Simulation summary

CaFeInO4 [Cmcm] was studied in r²SCAN+U, where its magnetic moment equals 0.00 μB per atom.